Simulation summary

When a sheet of ordered InTe₀.₅Se₀.₅ (R3m) (2 layers) is calculated with r²SCAN+D3(BJ) (remark: doubtful), the E_vac − E_VBM is 5.31 eV. When the (100) surface of GaAlN2 (Pmn21) (7.9 Å film) is calculated with PBE+D3(BJ), the E_vac − E_VBM is 5.78 eV. We ran DFT-LDA on a (112̄0) slab of wurtzite boron nitride (6.4 Å film) and found that its E_vac − E_VBM is 6.78 eV. We ran r²SCAN on the (100) surface of α-KHF2 (I4/mcm) (13.7 Å film) and found that its E_vac − E_VBM is 8.67 eV.